DFT results

r2SCAN shifted to the HSE06 gap predicts that Sr2CuO2(CO3) (I-42m) has a direct optical absorption onset E_onset at 1 μm⁻¹ of 3.54 eV, a computed optical absorption onset relative to Eg of 0.92 eV, a direct optical absorption onset E_onset at 10 μm⁻¹ of 3.61 eV, a direct optical absorption coefficient α at λ = 589 nm of 0.00 per μm and a photovoltaic efficiency limit of a 0.5 μm film from direct optical transitions of 0.8 %.

r2SCAN predicts that CeOSe (P4/nmm) has a Ce–O nearest-neighbor distance of 2.34 Å and a Ce–Se nearest-neighbor distance of 3.08 Å.

r2SCAN predicts that Heusler InAu2Ce has a wavelength of the reflectance dip of 440 nm and a reflectivity at the dip wavelength of 40 %.

r2SCAN+rVV10 predicts that Bi4Y5Te (Immm) has an absorptive part of the interband relative permittivity at 0.5 eV of 1.6, an absorptive part of the interband relative permittivity at 0.75 eV of 1.2, an absorptive part of the interband relative permittivity at 1 eV of 3.1, an absorptive part of the interband relative permittivity at 1.25 eV of 6.6, an absorptive part of the interband relative permittivity at 1.5 eV of 7.7 and an absorptive part of the interband relative permittivity at 2 eV of 11.

r2SCAN predicts that Mg3LaGe2 (C2/m) has a formation enthalpy of -0.47 eV per atom.

r2SCAN predicts that GaInBi2O6 (P21/c) has a computed minimum vertical band gap in the presence of SOC of 2.90 eV.

r2SCAN shifted to the HSE06 gap predicts that HgSrCsF6 (Imma) has a computed optical absorption onset relative to Eg of 0.02 eV, a direct optical absorption onset E_onset at 10 μm⁻¹ of 2.27 eV, a direct optical absorption coefficient α at λ = 589 nm of 0.00 per μm and a photovoltaic efficiency limit of a 0.5 μm film from direct optical transitions of 14.3 %.

r2SCAN predicts that Ta3Ir5 (Cmmm) has an elastic stiffness constant C11 of 524 GPa, an elastic stiffness constant C12 of 213 GPa, an elastic stiffness constant C13 of 244 GPa, an elastic stiffness constant C22 of 438 GPa, an elastic stiffness constant C23 of 242 GPa and an elastic stiffness constant C33 of 441 GPa.

r2SCAN predicts that Mn2GeC (P63/mmc) has an absorptive part of the interband relative permittivity at 0.5 eV of 15, an absorptive part of the interband relative permittivity at 0.75 eV of 38, an absorptive part of the interband relative permittivity at 1 eV of 36, an absorptive part of the interband relative permittivity at 1.25 eV of 31, an absorptive part of the interband relative permittivity at 1.5 eV of 33 and an absorptive part of the interband relative permittivity at 2 eV of 29.

r2SCAN gives AlIn3Na4S8 (R-3m) a volume of 20.3 Å³/atom.

r2SCAN gives Sn3GaBa3 (C2/m) an elastic stiffness constant C11 of 49.8 GPa, an elastic stiffness constant C12 of 18.0 GPa, an elastic stiffness constant C13 of 14.9 GPa, an elastic stiffness constant C22 of 49.2 GPa, an elastic stiffness constant C23 of 20.6 GPa and an elastic stiffness constant C33 of 70.6 GPa.

r2SCAN gives AlRh3 (I4/mmm) a ρλ figure of merit along the worst transport axis of 17.9 ×10⁻¹⁶ Ω m².

r2SCAN gives teepleite (Na2BO4H4Cl) a G-modulus of 22.6 GPa, a Young's modulus (Y) of 56.4 GPa, a Poisson's ratio of 0.25, a calculated density of 2.13 g cm⁻³, an inverse volume compressibility of 37.1 GPa and an elastic anisotropy index Aᵁ of 0.11. Measurements on Na2[B(OH)4]Cl (P4/nmm) find a density of 2.07 g/cm³ (teepleite).

r2SCAN gives Ga3Pt2Ca3 (Cmcm) a Pt–Ga nearest-neighbor distance of 2.53 Å, a Ca–Ga nearest-neighbor distance of 3.03 Å and a Ca–Pt nearest-neighbor distance of 3.04 Å.

HSE06 predicts that C3H4KN7O (P21) has a computed band gap of 5.26 eV.

r2SCAN gives Ba2Ga2Al3 (C2/m) an ωp of 3.10 eV, a root mean square (RMS) electron velocity on the Fermi surface of 5.10 ×10⁵ m/s, a ρ·λ of 27.4 ×10⁻¹⁶ Ω m², a min. plasma freq. of 1.97 eV, an ωp,max of 3.83 eV and an electrical resistivity times electron mean free path (ρ·λ) for transport along the best axis of 18.9 ×10⁻¹⁶ Ω m².